DFT results

## an interstitial O2 molecule in amorphous Ga-Zn oxide (Ga:Zn = 5:1), at a site beside a void where it rests at charge 0 as a triplet O2 molecule, with O bonded to no metal, and O bonded to no metal
r²SCAN results
remark: a learned potential made the glass; not checked against measurements, and a related check on crystals missed; one site in one model
defect correlation energy U_eff: -0.03 eV

## O interstitial in amorphous In-Ga-Zn-O (In:Ga:Zn = 1:3:6), at a site where it rests at charge 0 as a peroxide ion, with O bonded to Zn at 1.97 Å, In at 2.19 Å, and O bonded to Ga at 1.86 Å, Zn at 2.13 Å, Zn at 2.23 Å
HSE06 (relaxed in HSE06) results
remark: a learned potential made the glass; not checked against measurements, and a related check on crystals missed; one site in one model; a lower form of another sort isn't counted
defect correlation energy U_eff: -0.99 eV

## +2 charge state of a peroxide created by self-trapping of holes in a-In-Ga-O (In-to-Ga ratio of 2 to 1), residing within a few Å of an O atom with states at the top of the valence band, original first shell: 1 Ga at 1.88 Å, 2 In at 2.09 and 2.55 Å
DD-PBE0 results
remark: a learned potential made the glass; not checked against measurements, and a related check on crystals missed; a single hole may be bound too weakly; one site in one model
defect correlation energy U_eff: -0.73 eV

## nitrogen incorporated in place of oxygen in an amorphous oxide of In, Ga and Zn in the atomic ratio 10:1:1, parent site O, CN = 4: Zn (2.03 Å), In (2.13, 2.16, 2.37 Å)
HSE06 (relaxed in HSE06) results
remark: a learned potential made the glass; not checked against measurements, and a related check on crystals missed; one site in one model; includes a lasting rearrangement of the glass
defect correlation energy U_eff: -0.43 eV

## regular Hf atom (as a self-trapping site) near the interface of amorphous HfO2 on amorphous SiO2, interface 1, depth 1.7 Å into a-HfO2, 6 oxygen neighbors
HISS results
remark: one site in one model; the same calculation in HSE06 missed its lab check
effective correlation energy U for defect charge q = -1: 0.54 eV

## nitrogen incorporated in place of oxygen in an amorphous oxide of In, Ga and Zn in the atomic ratio 3:2:1, oxygen site, original nearest neighbors: Ga 1.82 Å, Zn 1.88 Å, In 2.14 Å
HISS results
remark: a learned potential made the glass; not checked against measurements, and a related check on crystals missed; a single hole may be bound too weakly; one site in one model
defect correlation energy U_eff: 0.33 eV

## Ga on As's site near the interface of pseudomorphic Al0.25Ga0.75As on GaAs(001), 4.9 Å deep in Al0.25Ga0.75As from interface 1, site coordinated by 1 Al and 3 Ga
TASK results
remark: one site in one model; not converged with the cell's size; the same calculation in HSE06 missed its lab check
effective correlation energy U for defect charge q = +1: 0.28 eV

## nitrogen incorporated in place of oxygen in an amorphous oxide of In, Ga and Zn in the atomic ratio 1:3:2, parent site O, CN = 4: Ga (1.82 Å), Zn (1.99, 2.00, 2.02 Å)
HSE06 (relaxed in HSE06) results
remark: a learned potential made the glass; not checked against measurements, and a related check on crystals missed; one site in one model
defect correlation energy U_eff: -0.31 eV